First-principles data

[r2SCAN+U] Ba4Fe3Cr(SO4)8 (space group P-1): cell volume per atom = 14 Å^3/atom